Computed values

We ran DFT (r2SCAN) on Cs3PtH5 (P4/mbm) and found that its conduction-band density-of-states effective mass is 1.5 m0, its Nc at 300 K is 4.7e+19 per cm³, its energy separation to the next conduction band is 0.00 eV, its hole effective mass is 0.80 m0, its effective hole mass for density of states calculations is 0.76 m0 and its effective DOS Nv (T = 300 K) is 1.7e+19 per cm³.
When Li3Fe2(AsO4)3 (No. 14) is calculated with r2SCAN+U, the conduction-band density-of-states effective mass is 12 m0, the Nc at 300 K is 1.1e+21 per cm³, the gap to the next-higher conduction band in the same spin channel is 0.00 eV, the energy separation to the opposite-spin conduction band minimum is 0.10 eV, the hole effective mass is 8.5 m0 and the effective hole mass for density of states calculations is 8.4 m0.
We ran DFT (r2SCAN) on RbNa2AlH6 (No. 146) and found that its conduction-band density-of-states effective mass is 0.51 m0, its Nc at 300 K is 9.2e+18 per cm³, its energy separation to the next conduction band is 1.66 eV, its hole effective mass is 2.6 m0, its effective hole mass for density of states calculations is 11 m0 and its effective DOS Nv (T = 300 K) is 8.9e+20 per cm³.
When LaTa2O5N (No. 4) is calculated with DFT (r2SCAN), the conduction-band density-of-states effective mass is 1.7 m0, the Nc at 300 K is 5.3e+19 per cm³, the energy separation to the next conduction band is 0.16 eV, the hole effective mass is 5.3 m0, the effective hole mass for density of states calculations is 5.0 m0 and the effective DOS Nv (T = 300 K) is 2.8e+20 per cm³.
When thallium cobalt trichloride (No. 61) is calculated with r2SCAN+U, the conduction-band density-of-states effective mass is 22 m0, the Nc at 300 K is 2.6e+21 per cm³, the gap to the next-higher conduction band in the same spin channel is 0.00 eV, the hole effective mass is 3.8 m0, the effective hole mass for density of states calculations is 6.8 m0 and the effective DOS Nv (T = 300 K) is 4.5e+20 per cm³.
When Tl4CePu3S8 (No. 166) is calculated with r2SCAN+rVV10, the conduction-band density-of-states effective mass is 9.9 m0, the Nc at 300 K is 7.8e+20 per cm³, the gap to the next-higher conduction band in the same spin channel is 0.00 eV, the energy separation to the opposite-spin conduction band minimum is 0.82 eV, the effective hole mass for density of states calculations is 12 m0 and the effective DOS Nv (T = 300 K) is 1.1e+21 per cm³.
When CsDyVBr6 (No. 149) is calculated with r2SCAN+U+rVV10, the conduction-band density-of-states effective mass is 5.2 m0, the Nc at 300 K is 3e+20 per cm³, the gap to the next-higher conduction band in the same spin channel is 0.00 eV, the energy separation to the opposite-spin conduction band minimum is 0.13 eV, the hole effective mass is 31 m0 and the effective hole mass for density of states calculations is 13 m0.
When Nd3Cu3Sb4 (No. 220) is calculated with DFT (r2SCAN), the conduction-band density-of-states effective mass is 0.38 m0, the Nc at 300 K is 6e+18 per cm³, the energy separation to the next conduction band is 0.00 eV, the hole effective mass is 0.84 m0, the effective hole mass for density of states calculations is 3.7 m0 and the effective DOS Nv (T = 300 K) is 1.8e+20 per cm³.